Simulation summary

Task: estimate the r2SCAN+D4 result for Bi$_{Te}$ in copper indium ditelluride (space group I$\bar{4}$2d, no. 122) (25% Bi).
Answer: calculated E$_{LUMO}$ − E$_{HOMO}$ 0.000 eV

Q: What does DD-RSH-CAM give for Al$_{Se}$ in AgSe$_2$NbO$_7$ (space group Cmcm, no. 63) (1 in 8)?
A: The calculated E$_{LUMO}$ − E$_{HOMO}$ is 2.764 eV, the cell spin magnetic moment is 1 μB and the largest single-site spin moment (m$_{max}$) is 0.637 μB.

Q: What does DSH give for C substituting for N (site 7 of 8) in InGaAl2N4 (space group P3m1) (1 in 24)?
A: The calculated E$_{LUMO}$ − E$_{HOMO}$ is 0.000 eV.

Task: estimate the rev-vdW-DF2 result for Co$_{Si}$ (site 2 of 7) in ordered Ge$_{3.5}$Si$_{3.5}$C (space group P1, no. 1) (1 in 14).
Answer: calculated E$_{LUMO}$ − E$_{HOMO}$ 0.000 eV

Q: What does r2SCAN give for P substituting for O (site 2 of 4) in Sr3Sn2O7 (space group Cmcm) (1 in 14)?
A: The calculated E$_{LUMO}$ − E$_{HOMO}$ is 0.197 eV.

Task: estimate the GFN1-xTB (tight binding) result for Si$_{Ge}$ (q = 0) in GeSi$_8$C (space group Cm, no. 8) (60-atom cell).
Answer: calculated E$_{LUMO}$ − E$_{HOMO}$ 0.000 eV

Q: What does MS1 give for a neutral H interstitial in In6NAs5 (space group Cm) (36-atom cell)?
A: The calculated E$_{LUMO}$ − E$_{HOMO}$ is 0.000 eV.

Task: estimate the DD-RSH-CAM result for N$_{O}$ (site 3 of 5) in Lu$_2$TiSiO$_7$ (space group Cm, no. 8) (1 in 21).
Answer: calculated E$_{LUMO}$ − E$_{HOMO}$ 4.132 eV, cell spin magnetic moment 1 μB and largest single-site spin moment (m$_{max}$) 0.601 μB

Task: estimate the optB88-vdW result for Zn$_{Hg}$ (q = 0) (site 3 of 5) in Hg$_5$ZnSeTe$_5$ (space group P1, no. 1) (36-atom cell).
Answer: calculated E$_{LUMO}$ − E$_{HOMO}$ 0.000 eV

Q: What does r2SCAN give for V$_{Sb}$ (q = 0) (site 1 of 7) in In$_6$GaSb$_7$ (space group P1, no. 1) (28-atom cell)?
A: The calculated E$_{LUMO}$ − E$_{HOMO}$ is 0.000 eV.

Task: estimate the HSE06 result for Sn$_{Sb}$ in In$_4$P$_2$AsSb (space group P$\bar{4}$m2, no. 115) (1 in 4).
Answer: calculated E$_{LUMO}$ − E$_{HOMO}$ 0.000 eV and largest single-site spin moment (m$_{max}$) 0.236 μB

Q: What does HSE06 give for Se$_{I}$ (site 2 of 2) in InSnI$_3$ (space group Cmcm, no. 63) (1 in 18)?
A: The calculated E$_{LUMO}$ − E$_{HOMO}$ is 0.823 eV, the cell spin magnetic moment is 1 μB and the largest single-site spin moment (m$_{max}$) is 0.283 μB.